Calculated properties

compound & system & theory & remark & product-state length of the newly formed H–Al bond [angstrom] \\
\hline
a-Al$_2$O$_3$ with a surface OH coverage of 7.2 per nm² & reaction C10H23OSi* + H2 → C10H24OSi + H* at a full inhibitor layer of (dimethylamino)dimethyl(octyl)silane (bound by SiMe2(nOct)(NMe2) + H* → SiC10H23* + C2H7N; 2.7 per nm²), slab cell with a surface area of 1.11 nm² & r2SCAN+rVV10 & one patch of a glass that a learned potential made; the slab has a lower form & 1.64 \\